crystal  space group  system  theory  remark  result
Zr3SiN  Cmcm  -  DFT-r2SCAN  -  lowest principal value of ρe-ph at room temperature from r2SCAN with any correction for spin-orbit interaction 18.27 micro-ohm cm
barium bismuth oxide Ba5Bi2O2  P4/mmm  (2 0 1) surface plane  r2SCAN+rVV10  may be polar  specific surface energy 0.65 J/m²
Ca2Pd4In3 intermetallic  Cmce  -  DFT-r2SCAN  -  ρph(300 K) along the best-conducting direction (r2SCAN) 20.27 micro-ohm cm
gallium aluminum phosphide GaAl2P3  Cc  -  DFT-HSE06  -  theoretical min. direct gap 2.63 eV; ρ 2.93 g/cc; E_hull (compound itself excluded from the hull) 3 meV atom⁻¹
MgIn2Bi  P4/mmm  -  r2SCAN+rVV10  -  ρ 7.34 g/cc; E_hull (compound itself excluded from the hull) 92 meV atom⁻¹; atomisation energy per atom 2.46 eV/atom; density of states at the Fermi energy 0.36 per eV per atom
Sc3Se2S2  C2/m  -  DFT-r2SCAN  -  ρ(300 K) for 8 nm × 8 nm wire (r2SCAN, SOC-corrected where applicable) 45.1 micro-ohm cm; r2SCAN Drude scattering time τ of electrons at room temperature, including any SOC correction 15.2 fs; Ziman resistivity ρe-ph at T = 77 K (r²SCAN plus SOC correction, if any) 3.78 micro-ohm cm; plasma frequency ωp (r²SCAN, with any spin-orbit correction) 3.13 eV; relative increase in electron-phonon resistivity with temperature at room temperature in r²SCAN (spin-orbit correction included, if any) 0.383 % per K; resistivity anisotropy ρ_max/ρ_min 1.80
cesium zinc gold selenide CsZnAuSe2  Cmme  -  DFT-r2SCAN  -  ρ 6.27 g/cc; E_hull (compound itself excluded from the hull) -12 meV atom⁻¹; atomisation energy per atom 3.02 eV/atom
Pt3Cd2In2 intermetallic  R-3m  spin-orbit: if heavy  the Boltzmann equation for a metal (on r2SCAN's electron-phonon coupling, with PBEsol's spin-orbit correction)  -  intrinsic (phonon-limited) resistivity ρe-ph at room temperature (r²SCAN plus SOC correction, if any) 10.60 micro-ohm cm; lowest principal value of ρe-ph at room temperature from r2SCAN with any correction for spin-orbit interaction 8.39 micro-ohm cm; maximum-to-minimum directional resistivity ratio from r2SCAN with any spin-orbit coupling correction 2.67; electron MFP at room temperature (r²SCAN, incl. SOC correction if any) 16.9 nm; τ_Drude(300 K) 17.5 fs; ρ(300 K) for 8 nm × 8 nm wire (r2SCAN, SOC-corrected where applicable) 20.9 micro-ohm cm